Cr on S's site in free-standing monolayer 2H-MoS2 / HSE06 (remark: a hybrid suits the metal reservoir poorly; a lower bound, as the guest's own compounds aren't counted; not checked against measurements) / formation energy of the neutral defect under Mo-rich conditions, with μ_Cr referenced to bcc Cr 1.75 eV / formation energy of the neutral defect under S-rich conditions, with μ_Cr referenced to bcc Cr 3.21 eV
NH-on-Se defect in unsupported monolayer InSe / rev-vdW-DF2 (remark: not checked against measurements) / formation energy when neutral (from N2 gas, H2 gas and solid Se) 0.69 eV
Cr on W's site in free-standing monolayer 2H-WSe2 / rev-vdW-DF2 (remark: its spin or shape changed in this method; a lower bound, as the guest's own compounds aren't counted; not checked against measurements) / formation energy of the neutral defect under W-rich conditions, with μ_Cr referenced to bcc Cr 0.35 eV / formation energy of the neutral defect under Se-rich conditions, with μ_Cr referenced to bcc Cr -1.13 eV
Re atom occupying the B lattice site of a freestanding h-BN single layer / HSE06 (remark: depends on the cell's size; a hybrid suits the metal reservoir poorly; a lower bound, as the guest's own compounds aren't counted; not checked against measurements) / zero-charge defect formation energy, boron-rich growth conditions, bulk hcp Re as reference phase 8.67 eV / zero-charge defect formation energy, nitrogen-rich growth conditions, bulk hcp Re as reference phase 6.00 eV
free-standing 1T-HfS$_{2}$ monolayer with Y at the Hf site / r2SCAN+rVV10 (remark: depends on the cell's size; not checked against measurements) / formation energy when neutral (from hcp Y and hcp Hf) 0.56 eV
Au on Mo's site in free-standing monolayer 2H-MoSe2 / rev-vdW-DF2 (remark: a lower bound, as the guest's own compounds aren't counted; not checked against measurements) / defect formation energy in the neutral charge state, Mo-rich limit, bulk fcc Au as the Au reservoir 5.53 eV / defect formation energy in the neutral charge state, Se-rich limit, bulk fcc Au as the Au reservoir 3.68 eV
substitutional defect In_W in an unsupported 2H-WS$_{2}$ sheet one monolayer thick / HSE06 (remark: a lower bound, as the guest's own compounds aren't counted; not checked against measurements) / uncharged-defect formation energy (W-rich, μ_In from solid In) 5.57 eV / uncharged-defect formation energy (S-rich, μ_In from solid In) 2.82 eV
Ti on Te's site in free-standing monolayer 2H-MoTe2 / rev-vdW-DF2 (remark: a lower bound, as the guest's own compounds aren't counted; not checked against measurements) / zero-charge defect formation energy, molybdenum-rich growth conditions, bulk hcp Ti as reference phase 1.71 eV / zero-charge defect formation energy, tellurium-rich growth conditions, bulk hcp Ti as reference phase 1.98 eV
CH group replacing one Se atom in a suspended 1T-PtSe$_{2}$ monolayer / rev-vdW-DF2 (remark: not checked against measurements) / formation energy when neutral (from graphite, H2 gas and solid Se) 2.94 eV
intralayer interstitial Pt in free-standing monolayer PtS$_{2}$ (1T phase) / HSE06 (remark: the same atoms are lower as another defect; a hybrid suits the metal reservoir poorly; not checked against measurements) / defect formation energy in the neutral charge state, with the Pt chemical potential set by fcc Pt 2.81 eV / defect formation energy in the neutral charge state, Pt-rich limit 2.81 eV / defect formation energy in the neutral charge state, S-rich limit 4.24 eV
C_S in a puckered GeS single layer without substrate / r2SCAN+rVV10 (remark: a lower bound, as the guest's own compounds aren't counted; not checked against measurements) / charge-neutral formation energy, Ge-rich limit, C from graphite 3.66 eV / charge-neutral formation energy, S-rich limit, C from graphite 3.99 eV
free-standing 1T-SnS$_{2}$ monolayer with Pd at the S site / rev-vdW-DF2 (remark: a lower bound, as the guest's own compounds aren't counted; not checked against measurements) / defect formation energy in the neutral charge state, Sn-rich limit, bulk fcc Pd as the Pd reservoir 1.05 eV / defect formation energy in the neutral charge state, S-rich limit, bulk fcc Pd as the Pd reservoir 1.61 eV